First-principles data

orthorhombic YTiO3(0 1 0) surface by PET-MAD, on structures that it relaxed and DFT didn't (remark: on (010), C next to Y, H to Ti and Y) -> dissociative adsorption barrier of gas-phase CH4 (MLIP, on MLIP-relaxed structures) 0.63 eV, dissociation barrier of adsorbed CH4 (MLIP, on MLIP-relaxed structures) 0.97 eV, energy of the CH4 dissociation transition state, optimised and evaluated with a machine-learned interatomic potential 0.63 eV
Be8Hf9Te8(0001) surface (P-3m1, No. 164) by PET-MAD, on structures that it relaxed and DFT didn't (remark: on (0001), next to Hf) -> dissociative adsorption barrier of gas-phase CH4 (MLIP, on MLIP-relaxed structures) 0.40 eV, dissociation barrier of adsorbed CH4 (MLIP, on MLIP-relaxed structures) 0.82 eV, energy of the CH4 dissociation transition state, optimised and evaluated with a machine-learned interatomic potential 0.40 eV, dissociative adsorption energy of CH4 with fragments on neighboring sites, relaxed and evaluated with a machine-learned potential -1.05 eV